First-principles data

[r2SCAN meta-GGA] (021) Cu₂CdGeTe₃S surface [Cm] (remark: may be polar): surface energy per unit area = 0.39 J m-2
[r2SCAN meta-GGA] Ti3Te4 [C2/m]: maximum local moment m_max = 0.89 Bohr magnetons, saturation magnetisation μ_0M_s = 0.06 T, abs((N_↑ − N_↓)/(N_↑ + N_↓)) at E_F = 25 %
[r2SCAN meta-GGA] (0001) 211 MAX phase Nb₂AlC surface: surface energy per unit area = 2.47 J m-2
[r2SCAN+U] BaCaFeF₇ [P2₁/c] (remark: the magnetic order is undecided): net spin moment = 0.00 μB/atom
[r2SCAN+rVV10] SrAs2P [C2/m]: ρ = 4.64 g/cm³, energy above the convex hull of competing phases = 11 meV/atom, atomisation energy per atom = 3.66 eV/atom, N(E_F) = 0.02 per eV per atom
[r2SCAN meta-GGA] LiRu₂B₂ [Cmmm]: G = 111 GPa, elastic modulus = 274 GPa
[DFT (PBEsol)] BaCu₉Ge₄ [I4/mcm]: bulk modulus = 119 GPa
[HSE06 with spin-orbit coupling] NaBi₃Se₅ [C2/m]: computed band gap = 0.63 eV